Simulation summary

PBEsol gives B diffusion along the (21-31) twin boundary in hcp Ru (remark: the same calculation in r2SCAN missed its lab check) a ΔE$_{seg}$ (reference: most stable solute site in bulk Ru, negative = segregation favored) of -2.46 eV.

r2SCAN gives N diffusion along the coincidence interface of Ru(0001) with Ta-terminated WC-type TaN(0001) (matched at 16:13 surface cells, rotated by 13.9°, TaN strained by 2.2% and 2.2%) (remark: this method missed its lab check; an idealized interface) a ΔE$_{seg}$ (reference: most stable solute site in bulk Ru, negative = segregation favored) of -3.16 eV.